Computed values

## bilayer of MoSiGeN4 (N-Si-N-Mo-N-Ge-N from the bottom) on MoSi2N4 sliding from AbBcBbA BaAcAaB to AbBcBbA CbBaBbC stacking, bottom-up stacking notation, uppercase anions, strained into a commensurate 1×1 cell
r2SCAN+rVV10 results
remark: not checked against measurements
lattice constant: 2.915 Å
biaxial strain of the MoSi2N4 layer: 0.85 %
biaxial strain of the MoSiGeN4 (N-Si-N-Mo-N-Ge-N from the bottom) layer: -0.91 %
magnitude of the electrostatic potential step across a lone MoSiGeN4 layer on this lattice: 0.579 V
change in the electrostatic potential step (vacuum above minus below): -1.2 mV
switchable 2D polarization (half the magnitude of the change in the vertical dipole per area): 0.005 pC/m

## 3-atom Co nanocluster on the (101) face of α-cristobalite SiO$_2$ carrying 2.4 Me3SiO groups/nm² and 2.4 OH groups/nm², lowest-lying isomer found, unreacted with the support
r2SCAN+rVV10 results
remark: this method missed its lab check; may include a change of the surface itself; an atom lies within the surface; rests on an intact structure that is metastable against reacting with the surface; the flat form isn't level
binding energy per atom against isolated adatoms (positive if bound): 1.23 eV
energy to detach one atom as an isolated adatom: 1.82 eV
binding energy per atom against free atoms (positive if bound): 2.03 eV

## α-quartz germania, Al$_{Ge}$–N$_{O}$ center, charge +1, spin 1/2, about C1 symmetry, nucleus: N with 1 O at 1.33 Å, 1 Ge at 1.92 Å and 1 Al at 1.94 Å, part of the defect and with the most spin
DD-PBE0 on HSE06 geometries results
isotropic ¹⁴N hyperfine coupling a: 44.1 MHz
axial ¹⁴N hyperfine coupling b (A∥ = a + 2b): 35.9 MHz
quadrupole coupling eQVzz/h of ¹⁴N: 4.64 MHz
net spin on the atom (in its Voronoi cell): 0.682 electrons

## Ga-Zn-O in the amorphous phase (Ga:Zn at. ratio 1:5), Zn atom (bonded to 4 O; 3.99 Å from the defect) at an O vacancy holding one H (charge -1; as H on metal; the missing O was bonded to 4 Zn; nearest metals Zn at 1.6 Å, Zn at 1.8 Å, Zn at 2.1 Å, Zn at 2.3 Å and Zn at 3.1 Å)
HSE06 on r2SCAN geometries results
remark: such values missed their lab check; a learned potential made the glass; it may ionize in a larger cell; metals trap two of the electrons, and in HSE06 such forms are almost never as stable as charge +1
quadrupole coupling C_Q of ⁶⁷Zn: -22.0 MHz

## polar orthorhombic (Pca21) HfO2 with Ce on 12.5% of the cation sites, (111) film at -2% biaxial strain, one quasi-random Hf28Ce4O64 cell, lowest unconstrained path found for polarization reversal in 32 formula units
DFT (PBEsol) results
remark: not checked against measurements; the saddle is unconfirmed
switching barrier: 25.8 meV per formula unit

## In-Ga-Zn oxide (amorphous, 1:1:2 metal atomic ratio), O atom (bonded to 2 Ga and 1 Zn; 3.15 Å from the defect) at an O vacancy (charge 0; the missing O was bonded to 1 In and 2 Zn; nearest metals Zn at 1.9 Å, Zn at 2.0 Å, Ga at 2.7 Å, In at 2.7 Å and Zn at 3.5 Å)
DFT (r2SCAN) results
remark: not checked against measurements; a learned potential made the glass; with the core hole its sign may differ
initial-state O 1s binding-energy shift (relative to its element's mean in the defect-free film): 0.25 eV
initial-state O 1s binding-energy shift (relative to the same atom without the defect): -0.17 eV

## theta-aluminum oxide (C2/m, #12), V$_{O}$–V$_{O}$ center, charge +1, spin 1/2, on the O site with 3 Al at a mean 1.83 Å and the O site with 3 Al at a mean 1.79 Å, about C1 symmetry, nucleus: O with 4 Al at 1.84 to 1.99 Å, 4.19 Å from the atom with the most spin
hybrid DFT (HSE06) results
remark: this charge is never the stable one
isotropic ¹⁷O hyperfine coupling a: -29.3 MHz
axial ¹⁷O hyperfine coupling b (A∥ = a + 2b): -3.61 MHz
quadrupole coupling eQVzz/h of ¹⁷O: -1.77 MHz
field-gradient asymmetry η: 0.70
net spin on the atom (in its Voronoi cell): 0.029 electrons
net s spin on the atom (in its PAW sphere): 0.003 electrons

## gas-phase dissociative ionization e⁻ + AsCl2(OiPr) → AsCl(OiPr) + Cl⁺ + 2 e⁻
PBE0-D3(BJ)//ωB97X-D3(BJ) results
remark: not checked against measurements
thermochemical threshold energy at 0 K: 16.37 eV

## Au (Fm-3m), interstitial C, most stable site, C next to 4 Au
DFT (r2SCAN) results
shortest C-Au distance: 2.03 Å
distance of C from the nearest ideal Au site: 1.78 Å

## HZO (Pc, #7), Ta$_{Hf}$–V$_{O}$ center, polar orthorhombic phase, Hf and Zr in alternate (001) planes, charge 0, spin 1/2, on the O site with 2 Hf and 2 Zr at a mean 2.19 Å, about C1 symmetry, nucleus: Zr with 6 O at 2.07 to 2.36 Å, 3.27 Å from the atom with the most spin
hybrid DFT (HSE06) results
net spin on the atom (in its Voronoi cell): 0.057 electrons
net s spin on the atom (in its PAW sphere): 0.003 electrons
net d spin on the atom (in its PAW sphere): 0.037 electrons

## monoclinic HfO2 (P21/c), Lu on Hf's site next to Zr on Hf's site, charge 0, spin 1/2, about C1 symmetry, nucleus: Lu with 7 O at 2.14 to 2.33 Å, part of the defect, 2.25 Å from the atom with the most spin
PBEsol on HSE06 geometries results
net spin on the atom (in its Voronoi cell): 0.011 electrons

## interstitial H in a non-crystalline Al-Sn-Zn mixed oxide (Al:Sn:Zn = 1:2:4 by moles of metal), avg. over sites
DD-PBE0 + transition-state theory with r2SCAN prefactors results
remark: a learned potential made the glass; not checked against measurements; a larger cell would probably lower r2SCAN's barrier at some sites
log10 of the lowest-barrier hop's rate per second (charge -1, from H on metal to a hydroxyl, at 100 °C): 0.9
log10 of the lowest-barrier hop's rate per second (charge -1, from H on metal to a hydroxyl, at 250 °C): 4.4
log10 of the lowest-barrier hop's rate per second (charge -1, from H on metal to a hydroxyl, at 400 °C): 6.3

## clean β-Si$_3$N$_4$(0001) slab, surface N atom (bonded to 2 Si, and to C and Mg of the adsorbate; 0.5 Å below the adsorbate-free surface's top heavy atom) beside reacted MgCp2 (split into C5H5Mg (on N and Si) and C5H5 (on Si)), θ = 0.67 nm⁻²
r2SCAN on r2SCAN+rVV10 geometries results
remark: the surface is metastable, as it has a lower form; other products may be lower
Bader charge of N (ground state): -1.96 e
Bader charge of N (with the core hole, counting its charge): -1.56 e

## SiMe3Cl adsorbed on fluorinated monoclinic ZrO2(001), with 7.5 bridging F per nm², coverage 0.93 per nm², reacted: split into SiC3H9 (on O) and Cl (on Zr), 1 Si-Cl bond opened
rev-vdW-DF2//r2SCAN+rVV10 results
remark: not checked against measurements; other products may be lower
reactive adsorption energy from the gas (negative if exothermic): -1.03 eV

## the reaction SiH2Cl2* → SiHCl2* + H* on Si-terminated PtSi(011) (axes b < a < c) precovered with 3.8 CH2CHCH2 per nm², 1.58 nm² cell
rev-vdW-DF2 results
remark: not checked against measurements
reaction energy (each species adsorbed separately): -0.57 eV

## cubic ZnS (F-43m) doped with Ga on 6.25% of the Zn sites (1.6×10²¹ cm⁻³), non-SOC calculation, ordered array of neutral impurities, host at its undoped r2SCAN lattice constants
HSE06 on r2SCAN geometries results
remark: not checked against measurements; one dopant per cell can't show mixed charge states
number of free carriers per dopant in the host's bands: 0.00

## amorphous SiO2 with one OH group to six Si (modelled as Si36O75H6), reaction Si-OH + H2S → Si-SH + H2O of one molecule with one Si-OH bond, at one 1.62 Å bond picked for a low product, with the attacked Si bonded to 4 O, and the leaving O to 1 H and 1 Si at an angle of 118° to the bond
r2SCAN+rVV10 results
remark: this method missed its lab check on reaction energies; the glass is a bond-switching model
reaction energy (from the free gas and the empty glass, with the by-product removed to the gas, negative if favourable): 0.53 eV

## polar orthorhombic (Pca21) Hf0.5Zr0.5O2 with Sc on 6.25% of the cation sites and Cl on 3.12% of the anion sites, stress-free, one quasi-random Hf15Zr15Sc2O62Cl2 cell, uniform polarization reversal through the tetragonal structure
DFT (r2SCAN) results
remark: not checked against measurements; the tetragonal structure is distorted
switching barrier: 79.8 meV per formula unit
energy of the reversed state relative to the start, with the dopants left in place: 21.1 meV per formula unit
spontaneous polarization (half the charge switched along c): 49.7 μC/cm²

## MgCl$_2$ surface with (10-14) orientation, ligand transfer Cl* + Ga(CH3)3 → CH3* + GaCl(CH3)2, which hands CH3 to a top Mg atom (originally bonded to 5 Cl), 1.56 nm² surface cell
HSE06-D3(BJ)//r2SCAN+rVV10 results
remark: r2SCAN+rVV10 missed its lab check on barriers; no saddle was found
activation barrier (from the adsorbed state): 2.02 eV
overall barrier (largest rise from any state to a later one, desorption included): 2.02 eV

## CH$_3$O adsorbed on the (111) face of iridium after preadsorption of 1.9 C5H4CH3 groups per nm², surface cell area 1.61 nm²
RPBE//rev-vdW-DF2 results
remark: the same calculation in rev-vdW-DF2 missed its lab check on clean surfaces
formation energy (against CH4(g), H2O(g) and H2(g)): 2.17 eV

## bare (110) face of GaAs, C atom (in C2H5; bonded to 2 H and C, and to Ga of the surface) of reacted GaEt3 (split into C4H10Ga (on As) and C2H5 (on Ga)), θ = 0.74 nm⁻²
r2SCAN ΔSCF on r2SCAN+rVV10 geometries results
remark: its lab check passed, but had no case like this; other products may be lower
core-level C 1s binding energy (from the vacuum level of the adsorbate-free surface, calibrated to one measured line): 288.10 eV

## slab of orthorhombic Hf$_{0.5}$Zr$_{0.5}$O$_2$ between the (001) faces of two tungsten electrodes, interstitial H (1.4 Å outside the electrode's outer plane that the polarization points towards; nearest its centre are H at 0.0 Å, W at 1.8 Å and Hf at 2.0 Å) in a stack
PBEsol on r2SCAN geometries results
remark: atoms' shifts narrowly missed their lab check; one small model of the interface
initial-state W 4f binding-energy shift caused by the defect (one atom 1.8 Å from the defect's centre): 0.06 eV
initial-state Hf 4f binding-energy shift caused by the defect (one atom 2.0 Å from the defect's centre): 0.08 eV
initial-state Hf 4f binding-energy shift caused by the defect (one atom 2.2 Å from the defect's centre): 0.09 eV
initial-state O 1s binding-energy shift caused by the defect (mean over 2 atoms 2.4 Å from the defect's centre): -0.02 eV
initial-state O 1s binding-energy shift caused by the defect (one atom 2.6 Å from the defect's centre): -0.02 eV
initial-state W 4f binding-energy shift caused by the defect (one atom 2.7 Å from the defect's centre): 0.01 eV

## interstitial O atom in the vicinity of the a-La$_2$O$_3$/a-SiO$_2$ interface, 2.7 Å into amorphous La$_2$O$_3$ from interface 1, bonded to 2 La + 1 O at charge 0 and to 3 La + 1 Si at charge -2
hybrid DFT (HSE06) results
remark: one site in one model; a metastable level; this method missed its lab check
transition level above valence band of amorphous La2O3 (0/-1): 1.93 eV
transition level below conduction band of amorphous La2O3 (0/-1): 2.80 eV
transition level above valence band of amorphous SiO2 (0/-1): 4.03 eV
transition level below conduction band of amorphous SiO2 (0/-1): 3.45 eV

## HfSiO4 (I41/amd), P on Si's site next to interstitial H, charge 0, atom: Hf with 8 O at 2.10 to 2.29 Å, 3.1 Å from the defect
DFT (r2SCAN) results
Bader charge of Hf (ground state): 2.73 e
change in the Bader charge of Hf (from the perfect crystal): -0.01 e

## OsAl (Pm-3m), Fe migration by the vacancy mechanism, on Os's site, paired with a vacancy of Os
DFT (r2SCAN) results
Bader charge of Fe (in the lowest state): -0.13 e
magnetic moment of Fe (in the lowest state): 2.72 μB
relaxation volume (in the lowest state): -0.9 Å³
shortest Fe-Al distance (in the lowest state): 2.61 Å
shortest Fe-Os distance (in the lowest state): 2.79 Å

## freestanding Hf$_{0.5}$Zr$_{0.5}$O$_2$ membrane with (010) faces and 6 cation layers, derived from the polar oIII polymorph (Pca2_1), polar axis c, Hf and Zr in alternate planes, 2×1 cell, bare, doped with 1 Si for Hf per 53 Å² cell, dopants in the second cation layer
LDA on r2SCAN+rVV10 geometries results
remark: not checked against measurements
solution energy (taking up α-cristobalite and giving off monoclinic HfO2): -0.280 eV per Si
change on doping in the vacuum-level step (face near the dopants minus far face): 0.12 eV

## In-Ga-Zn oxide (amorphous, 1:4:1 metal atomic ratio), O atom (of those within 4 Å) whose 1s level changes most at an O vacancy (charge +2)
r2SCAN with half a core hole results
remark: such values missed their lab check; a learned potential made the glass; most sites include a lasting rearrangement of the glass
shift of the centroid of the O K-edge absorption (relative to the same atom without the defect, mean over 34 sites): -0.11 eV
shift of the centroid of the O K-edge absorption (relative to the same atom without the defect, lowest of 34 sites): -0.65 eV
shift of the centroid of the O K-edge absorption (relative to the same atom without the defect, highest of 34 sites): 0.93 eV
scatter (1σ) of the shift of the centroid of the O K-edge absorption (over 34 sites): 0.29 eV
shift of the centroid of the O K-edge absorption (relative to the same atom without the defect, mean over the 4 sites where it's bonded to 2 Ga and 1 Zn): -0.18 eV
shift of the centroid of the O K-edge absorption (relative to the same atom without the defect, mean over the 11 sites where it's bonded to 3 Ga): -0.12 eV

## ditungsten carbide (P-31m, #162), point defect In$_{C}$, lowest-energy inequivalent site
optB86b-vdW on r2SCAN geometries results
remark: not checked against measurements
solution energy (against bulk In and diamond): 7.34 eV

## In-Ga-Zn oxide (amorphous, 3:2:1 metal atomic ratio), O atom (bonded to 2 In and 1 Ga; 3.08 Å from the defect) at an O vacancy holding one H (charge -1; as H on metal; the missing O was bonded to 4 In; nearest metals In at 1.9 Å, In at 2.1 Å, In at 2.4 Å, In at 2.9 Å and Ga at 3.5 Å)
LAK on r2SCAN geometries results
remark: such values missed their lab check; a learned potential made the glass; it may ionize in a larger cell; metals trap two of the electrons, and in HSE06 such forms are almost never as stable as charge +1
quadrupole coupling C_Q of ¹⁷O: 4.53 MHz

## bare Ni(111) substrate, ordered monolayer of the amine C6H7N (R-NH2 → RNH2*, R = phenyl), grafting density 4.81 molecules/nm², 2 per simulation cell
BEEF-vdW on rev-vdW-DF2 geometries results
remark: not checked against measurements
reaction energy per molecule (from the uncoated surface and the gas, negative if favourable): -0.31 eV
work function of the uncoated surface: 5.28 eV

## Pt$_2$Al$_3$ (P-3m1, #164), free-standing 0.62 nm diameter [0001] nanowire, Al$_6$Pt$_4$ per period, 10 atoms in total
RPBE on rescaled r2SCAN geometries results
remark: this method missed its lab check on elements' work functions; counted from a Fermi level inside its gap
work function: 4.25 eV

## Ru(0001), with a quarter layer of O in hcp hollows (2×2), band of the antisymmetric Ru-O stretch of O bonded to C and three Ru (one mode per cell) at the reacting site after the step MeOH → OMe* + H* (MeOH dissociates at a bond to H), cell area 1.0 nm²
rev-vdW-DF2 results
remark: such values missed their lab check in r2SCAN+rVV10; the product may have lower forms
harmonic wavenumber: 358 cm-1